At the PBEsol at r²SCAN's lattice level, a N interstitial next to a C interstitial in diamond cubic silicon (charge -1, Cs symmetry, local vibrational mode: the highest of 6, mainly a stretch of Si-C) shows a harmonic wavenumber for a supercell of 64 lattice sites with single-k-point sampling of 1125 cm-1.
At the binary-encounter-Bethe (BEB) theory on Hartree-Fock orbitals with an ωB97M-V threshold level, gaseous MnF3 (name: manganese trifluoride) (remark: not checked against measurements; its ionization threshold is unsure; Hartree-Fock's electronic state may differ from DFT's) shows a peak electron-impact total ionization cross section (TICS) of 5.59 Å² and an electron energy at the ionization cross section maximum of 128 eV.
According to r²SCAN, hcp Ru(11-20) roughened by 0.25 monolayer of its own atoms on random lattice sites (averaged over 2 independent structures, in-plane cell area 80 Å²) (remark: not checked against measurements) has a k∥-conserving fraction of electron reflection of 0.55 and a share of reflected electrons that change band of 0.55.
At the r²SCAN level, a Mg atom occupying a Mo lattice site in α-molybdenum disilicide in I4/mmm (remark: not checked against measurements) shows an Ω_rel of 5.8 Å^3, a dE_f/dε for biaxial strain in the (001) plane, tension positive of -141 meV/% and a slope of defect formation energy vs. axial tensile strain, uniaxial stress in the [100] direction of -54 meV/%.
According to a collision-limit estimate on ωB97M(2)//PBE0-D3(BJ), the gas-phase reaction [Ga(NMe2)3]2 → 2 Ga(NMe2)3 (remark: not checked against measurements) has an upper-bound log10 k(p→∞) at 200 °C, with k in s⁻¹ of 2.5, an upper-bound log10 k(p→∞) at 300 °C, with k in s⁻¹ of 5.5 and an upper-bound log10 k(p→∞) at 400 °C, with k in s⁻¹ of 7.7.
According to B2GP-PLYP-D3(BJ)//ωB97X-D3(BJ), the gas-phase dissociative ionization e⁻ + HfH3(SH) → HfH2(SH)⁺ + H + 2 e⁻ (remark: not checked against measurements) has a 0 K thermochemical limit for the reaction of 10.39 eV.
According to HSE06 on r²SCAN geometries, a Zn atom (bonded to 4 O; to 5 O without the defect; 2.74 Å from the defect) at interstitial H (charge -1; as a hydroxyl; nearest metals Zn at 2.4 Å, In at 2.5 Å, Zn at 2.7 Å, Zn at 2.7 Å and In at 2.9 Å) in amorphous In-Ga-Zn oxide (In:Ga:Zn = 2:1:2) (remark: such values missed their lab check; a learned potential made the glass; metals trap two of the electrons, and in HSE06 such forms are almost never as stable as charge +1; includes a lasting rearrangement of the glass) has an electric quadrupole interaction constant C_Q(⁶⁷Zn) of 24.3 MHz.
At the r²SCAN-D4//ωB97X-D3(BJ) level, the gas-phase electron-impact dissociative ionization e + HfCl3(O2CH) → HfCl3⁺ + O2CH + 2e (remark: not checked against measurements) shows a 0 K thermochemical limit for the reaction of 13.10 eV.
According to rev-vdW-DF2, dissociation of adsorbed CH3Cl into adsorbed CH3 and an adsorbed Cl atom on Si-terminated IrSi(011) (axes b < a < c) (remark: this method missed its lab check) has an activation barrier relative to the adsorbed reactant of 0.69 eV and an ETS relative to the gas-phase reactant of 0.21 eV.
According to r²SCAN, interstitial B at the (011) twin boundary in C54 TiSi2 (one solute atom per 1.13 nm², with a the shortest axis and c the longest) (remark: not checked against measurements; the fracture surfaces are metastable) has a ΔW_sep per solute atom (Rice-Wang), solute at the most stable site of either fracture surface, negative for embrittlement of -0.88 eV, a change in work of separation per unit area (solute at its most stable site on either fracture surface) of -0.12 J/m² and a free-surface segregation energy ΔE_seg^FS in TiSi2, relative to the solute on an interstitial bulk site, for the most stable site on either fracture surface (negative = segregation favored) of -0.97 eV.
According to r²SCAN on r²SCAN+rVV10 geometries, a proton bound to O at the 180° domain wall on (100) in polar orthorhombic (Pca21) HfO2 (with the tetragonal pattern reversed and the polar layers in register, charge +1, defect at (0.25, 0.75, 0.25) of the non-polar parent's cell, 3-fold O site, one defect per 51 Å² of wall, wall moving with oxygen crossing the cation plane) (remark: not checked against measurements) has an energy barrier for moving the defect-free domain wall over the same wall area of 0.090 eV.
According to LAK + Boltzmann transport with a constant mean free path, yttrium nickel borocarbide in I4/mmm (at the r2SCAN equilibrium geometry) (remark: not checked against measurements) has a transverse ordinary magnetoresistance Δρ/ρ0 (three-axis mean, B × mean free path = 100 T·nm) of 1.4 %, a transverse ordinary magnetoresistance Δρ/ρ0 (three-axis mean, B × mean free path = 1000 T·nm) of 30 %, an orbital magnetoresistance with field parallel to current (average of three axes, B times mean free path = 100 T nm) of 0.59 % and an orbital magnetoresistance with field parallel to current (average of three axes, B times mean free path = 1000 T nm) of 15 %.
According to r²SCAN with HSE06 band edges, a Mn interstitial in zinc blende Ge0.5Si0.5 (remark: a lower state may be missing; such peaks were too low in GaN) has a PL peak position for radiative hole capture by the 0 charge state of 0.59 eV.
According to HSE06 on r²SCAN geometries, a Ga atom (neighbours O at 1.89, 1.92, 1.95 and 2.01 Å; H at 1.67 Å; nearest metal Ga at 3.00 Å; 1.67 Å from the defect) at interstitial H (charge -1; as H on metal; nearest metals Ga at 1.7 Å, Zn at 1.8 Å, Zn at 2.6 Å, In at 3.0 Å and Ga at 3.1 Å) in InGaZnO4 (amorphous, quench rate = 270 K/ps) (remark: such values missed their lab check; a learned potential made the glass; usually not the lowest form at this charge) has a nuclear quadrupole coupling constant C_Q of ⁷¹Ga of 20.1 MHz and an asymmetry parameter of the nuclear quadrupole interaction of 0.63.
At the r²SCAN+rVV10//rev-vdW-DF2 level, the reaction AlH2(dmap)* → AlH2* + dmap* on Al-terminated θ-CuAl2(001) (dmap: 1-dimethylamino-2-propoxide) (remark: the same calculation in rev-vdW-DF2 missed its lab check; DFT didn't follow the whole path) shows an activation barrier relative to the adsorbed reactant of 1.59 eV and an ETS relative to the gas-phase reactant of -0.94 eV.
At the ωB97X-D3(BJ) level, gaseous GaH3(OMe2) (name: (dimethyl ether)trihydridogallium) shows a Hirshfeld atomic charge of Ga of 0.23 e, a Hirshfeld charge on each terminal H atom bonded to the central Ga of -0.15 e and a Hirshfeld charge on the dimethyl ether ligand of 0.24 e.
At the r²SCAN level, Sn diffusion by exchange with a vacancy in tungsten disilicide in I4/mmm (Si sublattice, paired with V_Si, rich limits at the elemental references or the onset of spontaneous vacancy formation, other compounds not considered) (remark: this method missed its lab check; may not be converged with the cell's size; diffusion in real samples may be far faster) shows an activation energy of diffusion with equilibrium vacancies, W-rich of 1.92 eV and an activation energy of diffusion with equilibrium vacancies, Si-rich of 2.39 eV.
According to r²SCAN, a Zn atom (bonded to 4 O at 1.91 to 2.09 Å) in amorphous InGaZnO_x (In/Ga/Zn molar ratio 1/1/2) (defect-free quenched configuration #4) (remark: such values missed their lab check; a learned potential made the glass) has an electric quadrupole interaction constant C_Q(⁶⁷Zn) of 26.3 MHz and an asymmetry parameter of the nuclear quadrupole interaction of 0.51.
At the ωB97M-V/C-PCM//B3LYP-D4 level, the oxidation of the Ge–H bond in Ge(OH)3-H by peracetic acid in aqueous solution (3 extra explicit H2O, [etchant] = 1 M, one-step oxidation, not the lowest path found) (remark: this method missed its lab check; probably too high, as this functional overestimates saddles with a long O-O bond; ωB97M-V's barriers for Ge and SiGe are far above those from measured etch rates) shows a ΔG‡(25 °C, largest rise from reactants or any earlier minimum) of 149.2 kJ/mol.
According to LC-ωPBE-D3(BJ)/SMD//B3LYP-D4, the aqueous cleavage of the Si-O bond of Si(OH)3-OH by acetic acid (microsolvated by 3 extra waters, 1 mol/L etchant, associative route) (remark: this method missed its lab check; the change with temperature is unreliable) has a log10 k (Eyring, per bond, k in s⁻¹, 80 °C, 1 M etchant) of 1.2.
At the transition-state theory on CCSD(T)//PBE0-D3(BJ) level, the gas-phase reaction BMe2(NiPr2) → BHMe2 + iPrN=CMe2 (remark: not checked against measurements) shows a log10 k∞ (s⁻¹) at 200 °C of -9.8, a log10 k∞ (s⁻¹) at 300 °C of -5.7 and a log10 k∞ (s⁻¹) at 400 °C of -2.8.
According to HSE06 ΔSCF, an O atom (bonded to 2 Si at 1.61 Å with an angle of 142°; 4.1 Å from the defect's centre; 3.6 Å into the amorphous SiO2 from the interface) at a Si dangling bond (backed by three O) (charge 0; spin moment 1 μB; 4.3 Å into the amorphous SiO2 from the interface) in a stack of Si(110)–SiO2 interface (remark: atoms' shifts narrowly missed their lab check; one small model of the interface; the mean of any spin-split line) has a ΔEB(O 1s) referenced to the average line position inside the a-SiO2 layer without the defect of -0.14 eV.
At the one-shot HSE06 on r²SCAN+rVV10 orbitals and geometries level, an unsupported (011) nanosheet comprising 8 cationic layers of orthorhombic Pca21-ZrO2 (polar axis [001], coverage of 2 H2O per 38 Å² on each face, with 1 H⁺ per 38 Å² shifted from the positive face to the negative face) (remark: not checked against measurements) shows an E_surf (mean of both faces, relative to the crystal and free H2O at 0 K) of 0.3 J/m², an energy above the monoclinic bulk (space group P21/c), with H2O referenced to the free molecule at 0 K of 138.2 meV per cation and an E(parent bulk) − E(monoclinic P21/c bulk) of 62.4 meV per cation.
According to r²SCAN+rVV10, Mo(NMe2)4 adsorbed on amorphous Si3N4 with 4.3 NH2 and 4.3 NH per nm² (adsorbed without dissociation, 0.86/nm²) (remark: partly dissociated, with a bond stretched by over 18%; one small patch, and a learned potential made the glass; the surface is metastable, as it has a lower form; a bond of the surface opens) has a Q_Bader(adsorbate), net of -0.05 e and an adsorption-induced vacuum level shift of -0.62 eV.